Simulation summary

ordered Ti0.5Hf0.5O2 (I4_1/a) by SevenNet-0 (machine-learned potential) (remark: without LO-TO splitting) -> highest zone-center phonon frequency 727 cm-1
TiPt2S2Se4 (P3m1) by HSE06+D3(BJ) -> formation energy -0.77 eV/atom
zirconium orthogermanate (ZrGeO4) (Cmmm) by LDA -> hole mass (harmonic mean over directions) 1.688 m_e
Cs2Rb2NaLi3S4 (Fmm2) by r²SCAN -> lowest optical phonon at the zone centre (negative if imaginary) 59.17 cm⁻¹, mean electronic relative permittivity 3.603, long-wavelength refractive index (mean over directions) 1.898